Formula  Symmetry  Case  Theory  Remark  Result
bare Ru(0001)  -  C atom (in C4H4S; bonded to H, C and S, and to Ru of the surface) of reacted thiophene (rearranged), coverage 0.99 per nm²  r2SCAN on r2SCAN+rVV10 geometries  other products may be lower  ground-state Bader charge of C -0.27 e; q_Bader(C) with the core hole (hole charge included) -1.19 e; gain in QTAIM electron population of the adsorbate due to the core hole (exaggerates the charge transfer) 0.89
gaseous Sn(allyl)Me3⁺  -  doublet, cation of: (allyl)trimethyltin  ωB97X-D3(BJ)  -  minimum Sn–C distance between central atom and ligand 2.107 Å; longest Sn–C distance from the central atom to a ligand 3.642 Å; smallest C–Sn–C valence angle 117 deg; largest C–Sn–C bond angle 118 deg; smallest C-Sn-allyl angle 85 degrees; largest C-Sn-allyl angle 119 degrees
splitting of AlH2(CH3)* into AlH2* and CH3* on the Al3Ti(110) surface with aluminum as the outermost layer  -  -  RPBE//rev-vdW-DF2  -  energy barrier for the surface reaction from the adsorbed initial state 0.63 eV; TS energy vs. gas-phase reactant -0.87 eV
HCl/SiO2(0001) (α-quartz, 1.4 molecules nm⁻² adsorbed on the clean siloxane-bridged surface)  -  removal of one surface atom as H2O(g), cell area 1.44 nm²  RPBE//r2SCAN+rVV10  not checked against measurements; a rebuilt layer, which a real surface needn't reach; an upper bound  ΔE_removal at the most favorable site found, with any ligands drawn from the surface 4.81 eV
3-atom W cluster on the bare RuO2(110) surface  -  lowest-energy isomer located, incl. any surface reaction  RPBE  the same calculation in r2SCAN+rVV10 missed its lab check; it reacts with the surface, and a lower structure may well be missing; the slab's magnetism may be an artefact  energy gain per atom on clustering of isolated adatoms (positive if clustering is favourable) -0.29 eV; E_form per atom (vs. bulk metal) -0.69 eV; Eb = (E_slab + n E_atom − E_cluster/slab)/n 8.35 eV
planar-constrained hexagonal h-GaN with 33.3% of the cations replaced by Y  -  zero stress, one Ga32Y16N48 special quasirandom structure (SQS)  DFT (LDA)  not checked against measurements  ΔE relative to wurtzite 233.5 meV per formula unit
Al3Ru2  I4/mmm, no. 139  Al randomly substituted for Ru, Ru-site fraction 15%, overall site fraction 6.0/100  DFT-PBEsol  -  electronic density of states at the Fermi energy, N(EF) 0.30 states/(eV atom)
regular O atom near the interface of amorphous Al2O3 on ZnO(11-20)  -  0.8 Å into the amorphous Al2O3 from interface 2, total charge +1, reaction: O-H → H on another O, sought towards the channel's middle  DFT-HSE06  one path at one site in one model; the products have a lower arrangement; not checked against measurements  reverse barrier 0.96 eV; reaction energy (negative = exothermic) 0.25 eV
amorphous In-Ga-Zn-O (In:Ga:Zn = 1:1:4)  -  Ga atom (bonded to 5 O at 1.87 to 2.09 Å), non-defective cell, melt-quench realization 1  r2SCAN with semicore states  such values missed their lab check; a learned potential made the glass  C_Q(⁷¹Ga) 23.5 MHz
reaction of surface-bound MoCl4 with one hydrogen adatom that leaves MoCl3 and HCl adsorbed on the Mo/N-terminated (001) face of beta-phase Mo2N  -  -  optB88-vdW//rev-vdW-DF2  this method puts whole depositions too far uphill  ΔE of reaction with adsorbates at infinite separation 2.24 eV
bare (10-10) face of beta-Si3N4  -  surface Si atom (bonded to 3 N, and to Cl of the adsorbate; 0.4 Å above the adsorbate-free surface's top heavy atom; Si-N 1.68 to 1.74 Å, Si-adsorbate Cl 2.21 Å) beside reacted HfCl4 (split into Cl2Hf (on N and Si) and 2 × Cl (on Si)), surface coverage 0.76 nm⁻²  r2SCAN on r2SCAN+rVV10 geometries  other products may be lower  ground-state Bader charge of Si 3.02 e; q_Bader(Si) with the core hole (hole charge included) 2.83 e
amorphous In-Ga-Zn oxide (In:Ga:Zn = 5:1:3)  -  O atom (bonded to 2 In and 2 Zn; 3.86 Å from the defect) at interstitial H (charge +1; as a hydroxyl; nearest metals Zn at 2.4 Å, In at 2.5 Å, In at 2.8 Å, In at 3.0 Å and In at 3.1 Å)  HSE06 on r2SCAN geometries  such values missed their lab check; a learned potential made the glass  ¹⁷O quadrupole coupling C_Q (eQV_zz/h) -1.38 MHz
(3-dimethylaminopropyl)dimethylindium adsorbed on bare amorphous InGaZnO4  -  molecular adsorption, coverage 0.86 nm⁻²  RPBE-D3//r2SCAN+rVV10  not checked against measurements; partly dissociated, with a bond stretched by over 18%; one small patch, and a learned potential made the glass; at best metastable, as a reacted form is lower in r2SCAN+rVV10  binding energy to the surface (negative if bound) -1.67 eV
bcc Mo Σ9(114)[1-10] symmetric tilt grain boundary containing interstitial C  -  1 C atom per 0.21 nm² of GB, loaded normal to the GB at 0 K, lateral dimensions fixed, 36-site bicrystal, minimum width 4.5 Å, GB spacing 14 Å, strain relative to the clean bicrystal length, tension positive  RPBE  not fully relaxed  normal stress at 18.75% elongation 22.8 GPa; normal stress at 19.5% elongation 21.8 GPa; normal stress at 21% elongation 23.2 GPa
solid Ti(C7H9N)Br4 (C7H9N has SMILES Cc1cccc(C)n1)  -  molecular solid, space group C2, 2 formula units in the primitive cell  rev-vdW-DF2  this method missed its lab check on differences between like compounds; melting and decomposition are ignored; this method overstates metal-organics' vapor pressures, on average over tenfold; this functional's sublimation energies depend on the pseudopotentials  log10(p_vap/Pa) at 25 °C -4.3; log10(p_vap/Pa) at 125 °C 0.8; log10(p_vap/Pa) at 175 °C 2.5; log10(p_vap/Pa) at 225 °C 3.8; temperature for a sublimation pressure of 1 Torr 437 K
amorphous In-Ga-Zn oxide (In:Ga:Zn = 2:1:2)  -  O atom (bonded to 2 In and 1 Zn at 1.89 to 2.12 Å), defect-free, quenched sample 1  HSE06 on r2SCAN geometries  such values missed their lab check; a learned potential made the glass  ¹⁷O quadrupole coupling C_Q (eQV_zz/h) 5.95 MHz
LuOs2  P63/mmc  averaged over orientations, single crystal with fully diffuse surfaces  PBEsol + a Boltzmann size-effect model  not checked against measurements; its bulk resistivity comes from a calculation that missed its lab check; the mean free path is too short for Boltzmann transport to be reliable  295 K resistivity of a square nanowire, 5 nm × 5 nm cross-section 98.9 μΩ-cm; 295 K resistivity of a square nanowire, 10 nm × 10 nm cross-section 85.8 μΩ-cm; 295 K resistivity of a square nanowire, 20 nm × 20 nm cross-section 79.6 μΩ-cm; 295 K resistivity of a square nanowire, 50 nm × 50 nm cross-section 76.1 μΩ-cm
rutile GeO2  P42/mnm  In on Ge's site, charge -1, no free-carrier scattering, 1e20 defects/cm³, averaged over directions  HSE06 (partly with r2SCAN force constants) + T-matrix and Boltzmann transport  the same calculation in r2SCAN missed its lab check on dopants that give free carriers; the defect's scattering is probably a little low  kL (T = 200 K) 65.8 W/m-K; kL (T = 400 K) 30.6 W/m-K; kL (T = 600 K) 20.2 W/m-K
SiH2OC(CH3)(CHC(CH3)(O))(ads) → SiHOC(CH3)(CHC(CH3)(O))(ads) + H(ads) on CoSi2(110) (Co/Si-terminated)  -  -  harmonic transition-state theory on r2SCAN+rVV10//rev-vdW-DF2  the same calculation in rev-vdW-DF2 missed its lab check on barriers  log₁₀ of the forward rate constant kf (s⁻¹) at 200 °C 12.1; log₁₀ of the forward rate constant kf (s⁻¹) at 300 °C 12.4; log₁₀ of the forward rate constant kf (s⁻¹) at 400 °C 12.6; common logarithm of the rate constant of the back reaction in s⁻¹ per site, at 300 °C and unit coverages 13.1
XeF2 on the OH/H-terminated Si0.5Ge0.5(100) surface (OH on each dimer's Si, H on its Ge, on alternate sides of the row)  -  molecular adsorption, coverage 0.82 nm⁻²  r2SCAN+rVV10  not checked against measurements; one random arrangement of the alloy; at best metastable, as a reacted form is lower in r2SCAN+rVV10  binding energy to the surface (negative if bound) -0.44 eV
RuCp2 adsorbed on a free monolayer of MoS2  -  molecular adsorption, coverage 0.72 nm⁻²  RPA+rSE@PBEsol//r2SCAN+rVV10  not checked against measurements  binding energy to the surface (negative if bound) -0.47 eV
elementary step Ir(CH2CHCH)* → Ir* + CH2CHCH* on the Al/Ir-terminated IrAl(110) slab  -  -  RPBE//rev-vdW-DF2  this method puts whole depositions too far uphill  ΔE of reaction with adsorbates at infinite separation 1.03 eV
atomic phosphorus (one atom) on a freestanding monolayer h-BN nanosheet with a single N-site vacancy  -  the relaxed defect's two sides differ, and one is called the upper  r2SCAN+rVV10  r2SCAN+rVV10 missed the one such barrier measured  TS energy for crossing the sheet (free-atom reference) -5.02 eV; energy relative to an adatom on the pristine sheet (at the transition state for passing through) -4.88 eV
aqueous reaction HF + H6O10Si6 (SMILES O[Si]12O[SiH]3O[SiH]4O[SiH](O3)O[SiH](O[SiH](O4)O1)O2) → H7FO10Si6 (SMILES O[SiH]1O[SiH]2O[SiH](O1)O[SiH]1O[SiH](O2)O[Si](O)(F)O1)  -  in pure water, 1 M undissociated molecules, continuum solvation only  ωB97M-V/C-PCM//B3LYP-D4  checked against only a few measurements  ΔrG(25 °C) -11.0 kJ/mol
O vacancy near the amorphous HfO2/amorphous InGaZnO4 interface  -  site with 1 Ga and 2 In neighbors in amorphous InGaZnO4, 5.2 Å away from interface 2, electron chemical potential at the a-InGaZnO4 VBM, with respect to O2 molecules  DFT-r2SCAN  one site in one model; not checked against measurements  formation energy for a defect charge of 0 3.53 eV
the gas-phase ion-pair formation e⁻ + Se(CF3)2 → Se(CF3)⁻ + CF3⁺ + e⁻  -  -  ωB97M-V//ωB97X-D3(BJ)  not checked against measurements  0 K thermochemical limit for the reaction 8.72 eV
aqueous cleavage of the Si-O bond of Si(OH)-O at a corner of the prism Si6O9, on the edge between its two triangles, whose other corners bear H (a cluster model of SiO2) by H3PO4  -  3 additional explicit H₂O, etchant at 1 mol L⁻¹, associative reaction path  PBE0-D3(BJ)/SMD//B3LYP-D4  this method missed its lab check  Gibbs free energy of the reactant complex relative to the separated reactants at 25 °C 10.1 kJ/mol; ΔG of TS1 for Si-O bond formation at 25 °C with respect to the separate reactants 54.0 kJ/mol; ΔGIM relative to the sum of the isolated reactants (adduct intermediate, T = 25 °C) 41.5 kJ/mol; Gibbs free energy of TS2 (Si–O bond cleavage with 2 H transfers) relative to the separated reactants at 25 °C 84.4 kJ/mol; relative free energy of the product complex (PC) at 25 °C, with the sum of the isolated reactants set to zero 14.8 kJ/mol
elemental silicon (Si)  -  substitutional Co, defects of charge +1 at 1 × 10²⁰ cm⁻³, no scattering by free electrons or holes  PBEsol (partly with r2SCAN force constants) + T-matrix and Boltzmann transport  the same calculation in r2SCAN missed its lab check on dopants that give free carriers; from a small supercell, whose images affect the defect strongly; sensitive to a small gap between the defect's levels  kL (T = 200 K) 112 W/m-K; kL (T = 400 K) 56.5 W/m-K; kL (T = 600 K) 38.6 W/m-K
gaseous MoHCl3(PMe3)2  -  -  PBE0-D3(BJ)  -  dipole moment of the molecule, μ 8.08 D; highest occupied molecular orbital (HOMO) energy -5.76 eV; calculated ε_LUMO − ε_HOMO 3.47 eV; vibrational zero-point energy 633.0 kJ/mol; molar entropy under standard conditions of pressure, 298 K 641 J/(mol K); harmonic ν̃ of the most intense IR band 966 1/cm
CuAu-I AlGaAs2  -  Au in an interstitial position, alloy with ordered site occupancies  r2SCAN with HSE06 band edges  a lower state may be missing; such peaks were too low in GaN  luminescence band maximum for radiative capture of a hole by the defect with charge -1 0.78 eV
Si–O bond cleavage by H3PO4 in the low-k organosilicate cluster model Si(CH3)2(OH)-OH in aqueous solution  -  direct mechanism with no adduct intermediate, 3 additional explicit waters, etchant concentration 1 mol/L  PBE0-D3(BJ)/SMD//B3LYP-D4  this method missed its lab check; the change with temperature is unreliable  log10 of the Eyring rate constant per bond (s⁻¹) at 80 °C and 1 M etchant -2.1; log10 of the Eyring rate constant per bond (s⁻¹) at 160 °C and 1 M etchant -1.2
magnesium monoxide (MgO)  -  Cu in an interstitial position, Δμi = 0 for all elements, relative to the elemental phases  rev-vdW-DF2 with HSE06 band edges  a lower state may be missing; not checked against measurements  formation energy with the Fermi level at midgap 6.95 eV; most stable charge state with the Fermi level at midgap 1 e